## MgCdSSe (space group Pmm2), +1.6% biaxial strain in the (010) plane
BEEF-vdW results
calculated band gap: 1.6 eV

## Pb1 Rh1 Y1 (space group P4/nmm)
PBEsol+DMFT results
largest lasting moment of a d shell in the paramagnet: 0.074 μB
largest instantaneous moment of a d shell: 1.206 μB
mass enhancement of the quasiparticles: 1.060